Simulation summary

Rb2NaRhBr6, (10-10) film, about 13 Å thick (on the ordered crystal's own axes), with K for the outermost Rb / HSE06 / computed band gap 3.2 eV
K2CaMgAs2 in P-4m2, Si substituting for As, 1 in 8 / LDA / net spin moment of the cell 1 μB / largest spin moment on one atom 0.190 μB
Rb5AgO2S in P4/mmm / MACE-MPA-0 (machine-learned potential) / volume 33 Å³ per atom
tetragonal Ba2LaRh in P4/nmm, (101) surface plane, film thickness 8.0 Å / r²SCAN / surface energy 0.6 J/m²
hexagonal RbMo3Se3 in P63/m, (0001) surface plane, film thickness 8.9 Å / r²SCAN / ionization potential 4.5 eV
monoclinic Tl2HfSe3 in P21/m, (010) surface plane, film thickness 5.9 Å / PBEsol / ionization potential 5.3 eV
Zr3PtCu2Al3 in P31m, neutral Cu vacancy, 27-atom cell / r²SCAN / density of states within about 0.4 eV of the Fermi level 0.563 states/eV per atom
cubic KTaO3, Cr dopant on a Ta site (Cr_{Ta}), 25% Cr-doped / HSE06 / computed widest gap near the Fermi level 2.328 eV / computed gap between filled and empty levels 2.328 eV / net spin moment of the cell 1 μB / largest spin moment on one atom 1.045 μB [experiment: undoped KTaO3 (perovskite, Pm-3m): band gap = 3.6 eV]
SrCuBiSe3 in P21/m / PBEsol / energy of formation -0.9 eV per atom
Ge2Si10H3, 2D form, outermost H replaced by Br / HSE06 / computed band gap 1.1 eV
tetragonal Ru3CoNi2Al6 in I4/mmm, neutral Al antisite on the Ru site (Al_{Ru}) (site 2 of 2), 24-atom supercell / PBEsol / density of states within about 0.4 eV of the Fermi level 0.368 states/eV per atom
cubic Mn23C6 in Fm-3m, Co dopant on a Mn site (Co_{Mn}) (3-fold site), substituted fraction x = 1/23 / PBEsol (remark: doubtful) / density of states within about 0.4 eV of the Fermi level 1.133 states/eV per atom / spin polarisation near the Fermi level 5.36 % / net spin moment of the cell 8.404 μB / largest spin moment on one atom 1.812 μB